According to r2SCAN+rVV10, cubic Cu3CaTe4 (P-43m) has a ΔEf of -0.20 eV per atom.

At the PBEsol level, orthorhombic Ni2Zn (Immm) shows a ΔEf of -0.14 eV per atom.

According to vdW-DF3-opt1, triclinic ordered Zn0.4Cd0.2Hg0.4Se0.4Te0.6 (P1) (ordered, space group P1, 59% unlike pairs) (remark: doubtful: it includes the strain energy of another functional's geometry) has a ΔEf of -0.30 eV per atom.

At the optB88-vdW level, cubic CsTlNaYCl6 (F-43m) shows a ΔEf of -2.21 eV per atom.